DFT results

crystal & system & functional & remark & effective coordination number (ECoN) of cation layer 1 from the higher-vacuum-level surface & effective coordination number (ECoN) of cation layer 2 from the higher-vacuum-level surface & effective coordination number (ECoN) of cation layer 3 from the higher-vacuum-level surface & effective coordination number (ECoN) of cation layer 4 from the higher-vacuum-level surface \\
\hline
P-3m1 hexagonal La₂O₃ (0001) film, free-standing, 4 cation layers & orientation referred to a 3.9 Å × 3.9 Å × 6.1 Å cell, 2×2 periodic cell, after adsorption of 3 HCl per 53 Å² on each face & r²SCAN+rVV10 & not checked against measurements; the film left that phase as it relaxed, and what it became depends on the search; the phase may yet survive in DFT; sensitive to the arrangement of H & 6.8 & 6.3 & 6.2 & 6.9 \\